First-principles data

diamond cubic Si (Fd-3m), In-O pair (In_Si–O_i), charge 0, spin 1/2, about Cs symmetry, nucleus: Si with 4 Si at 2.35 to 2.37 Å, 3.73 Å from the atom with the most spin, mean of 2 alike by HSE06 (remark: the isotropic part lacks core polarization) => isotropic HFCC of ²⁹Si -18.9 MHz, ²⁹Si dipolar hyperfine coupling T (A∥ = a_iso + 2T) -4.31 MHz
4H-SiC, B-N pair (B_C–N_C), 4H polytype, charge +1, spin 1/2, on the hexagonal site of C and the quasi-cubic site of C, about C1 symmetry, nucleus: Si with 3 C at 1.87 to 1.90 Å and 1 B at 2.00 Å, 2.0 Å from the atom with the most spin by PBEsol on HSE06 geometries (remark: the isotropic part lacks core polarization) => isotropic HFCC of ²⁹Si -24.7 MHz, ²⁹Si dipolar hyperfine coupling T (A∥ = a_iso + 2T) -14.6 MHz
α-quartz SiO2 (P3221), C on Si's site next to Ga on Si's site, charge 0, spin 1/2, about C1 symmetry, nucleus: Si with 4 O at 1.60 to 1.66 Å, 1.66 Å from the atom with the most spin by HSE06 (remark: the isotropic part lacks core polarization) => isotropic HFCC of ²⁹Si 40.0 MHz, ²⁹Si dipolar hyperfine coupling T (A∥ = a_iso + 2T) -0.93 MHz
sinoite (Si2N2O), substitutional Ti on the Si site, charge -2, spin 1, about C1 symmetry, nucleus: Si with 3 N at 1.64 to 1.75 Å and 1 O at 1.65 Å, 3.13 Å from the atom with the most spin by r²SCAN on HSE06 geometries (remark: this charge is never the stable one; the ground state is unsure; the isotropic part lacks core polarization) => isotropic HFCC of ²⁹Si -19.3 MHz, ²⁹Si dipolar hyperfine coupling T (A∥ = a_iso + 2T) 0.55 MHz
β-Si3N4 (P63/m), Ge on N's site, charge -2, spin 1/2, on the N site with 3 Si at a mean 1.74 Å, about Cs symmetry, nucleus: Si with 4 N at 1.72 to 1.74 Å, 4.54 Å from the atom with the most spin by HSE06 (remark: this charge is never the stable one; the isotropic part lacks core polarization) => isotropic HFCC of ²⁹Si -61.1 MHz, ²⁹Si dipolar hyperfine coupling T (A∥ = a_iso + 2T) -3.56 MHz